r2SCAN run on CeNF (R-3m), +5.4% shear strain between [1-100] and [0001] (remark: doubtful) finished: direction-averaged hole mass mh (harmonic mean) = 1.406 m0
optB86b-vdW run on CAl₄Cl₆O (R3m) (remark: doubtful) finished: direction-averaged hole mass mh (harmonic mean) = 1.496 m0